{"formula": "Ru(0001), with a quarter layer of O in hcp hollows (2×2)", "case": "I atom (bonded to Ti) of intact adsorbed TiI4, coverage 0.99 per nm²", "xc": "r2SCAN ΔSCF on r2SCAN+rVV10 geometries", "remark": "not checked against measurements; partly dissociated, with a bond stretched by over 18%; at best metastable, as a reacted form is lower; a bond of the surface opens", "core-level I 3d5/2 binding-energy shift (relative to I bonded to Ti in gaseous titanium tetraiodide, after adding the adsorbate-free surface's work function) [eV]": -2.19, "initial-state part of the I 3d5/2 shift (relative to I bonded to Ti in gaseous titanium tetraiodide, after adding the adsorbate-free surface's work function) [eV]": -0.39, "final-state (screening) part of the I 3d5/2 shift (relative to I bonded to Ti in gaseous titanium tetraiodide, after adding the adsorbate-free surface's work function) [eV]": -1.80}